crystal; space group; system; functional; remark; electron effective mass [m_0]
KLaTi2O6; #25; -; PBEsol; doubtful; 0.60
GeSb2STe3; -; atomically thin sheet, -3% in-plane uniaxial strain perpendicular to the shortest lattice vector; PBE; -; 0.27
Zn2HfSiO6; #146; at 4 gigapascals; GLLB-SC; -; 0.41
ordered Hf0.4Zr0.6O2; #139; +2.4% isotropic strain within the (001) plane; PBEsol; -; 0.79